We ran harmonic transition-state theory on r2SCAN+rVV10//rev-vdW-DF2 on the reaction NH* + O* → OH* + N* on Si-terminated TaSi2(10-12) (remark: the same calculation in rev-vdW-DF2 missed its lab check on barriers; the surface itself rearranges) and found that its log10 k_fwd (s⁻¹ per site, unit coverages) at 200 °C is 1.0, its log10 k_fwd (s⁻¹ per site, unit coverages) at 300 °C is 3.1, its log10 k_fwd (s⁻¹ per site, unit coverages) at 400 °C is 4.6 and its log10 of the site-normalized backward rate constant in s⁻¹ at unit coverages, 300 °C is 10.9.
When the gas-phase EI fragmentation GeH2Cl + e⁻ → [GeH2]⁺ (ion–neutral complex) + Cl + 2e⁻ is calculated with CCSD(T)//ωB97X-D3(BJ) (remark: not checked against measurements), the thermochemical onset at 0 K is 11.85 eV.
We ran r2SCAN+rVV10 with PBEsol's Born charges and ε∞ on anatase TiO2 with 1 Ba for Ti and 2 Ta for Ti in 16 formula units (lowest arrangement found, stress-free, space group P1, the ideal anatase cell's axes a ≤ b, single domain at 0 K and fixed strain) (remark: this method missed its lab check; the cell is polar, so this may be a frozen ferroelectric's response) and found that its mean static relative permittivity is 34.2, its static relative permittivity along the a axis is 37.0, its total (electronic + ionic) dielectric constant along b is 43.8 and its static εr along c is 21.8.
When an O atom (bonded to 2 In, 1 Ga and 1 Zn; 3.32 Å from the defect) at interstitial H (charge -1; as a hydroxyl; nearest metals Ga at 2.5 Å, In at 2.6 Å, In at 2.9 Å, Ga at 2.9 Å and In at 3.0 Å) in low-density a-InGaZnO4 model with ρ = 5.24 g·cm⁻³ is calculated with r2SCAN meta-GGA (remark: not checked against measurements; a learned potential made the glass; metals trap two of the electrons, and in HSE06 such forms are almost never as stable as charge +1; includes a lasting rearrangement of the glass; without the cell's charged background, about 0.2 eV higher per unit of positive charge; with the core hole its sign may differ), the ΔEB(O 1s, initial state) with respect to the pristine-film O average is 0.09 eV and the ΔEB(O 1s, initial state) with respect to the same site in the defect-free cell is -0.39 eV.